r²SCAN gives the (100) surface of CdZnS2 [Pna21] (10.2 Å film) a VBM depth below vacuum of 6.20 eV.
revTPSS gives the Ti-Mo compound TiMo₃ [Fm3̄m] (remark: doubtful: it includes the strain energy of another functional's geometry) an enthalpy of mixing ΔH_mix with respect to pure Im3̄m molybdenum and Im3̄m titanium of -143.4 meV atom⁻¹.